Simulation summary

At the HSE06 on r2SCAN geometries level, the O atom (of those within 4 Å) whose 1s level changes most at an O vacancy holding one H (charge +1) in In-Ga-Zn oxide (amorphous, 4:1:1 metal atomic ratio) (remark: such values missed their lab check; a learned potential made the glass; some sites include a lasting rearrangement of the glass) shows a 3-site mean of the magnitude of C_Q = eQV_zz/h for O-17 bound to 3 In and 1 Zn of 2.25 MHz and a ⟨abs(C_Q)⟩ of ¹⁷O over 4 sites bonded to 4 In of 2.12 MHz.